Computed values

We ran HSE06 on Li$_{5}$BaYCdBiSb$_{3}$ (space group P3m1, no. 156) and found that its calculated band gap is 0.61 eV. When a (01$\bar{1}$2)-oriented surface of Mo$_{2}$O$_{3}$ (molybdenum(III) oxide) (space group R$\bar{3}$c, no. 167) is calculated with r2SCAN, the work function Φ is 3.94 eV. When ScIr$_{3}$B (space group Pm$\bar{3}$m, no. 221) is calculated with revTPSS, the heat of formation is -0.61 eV atom⁻¹. We ran PBEsol on Ir$_{2}$B (space group P6$_{3}$/mmc, no. 194) and found that its bulk modulus is 337 GPa.